crystal	space group	method	formation energy [eV per atom]
ScAlO3	P63/mmc	MACE-MPA-0 (machine-learned potential)	-3.03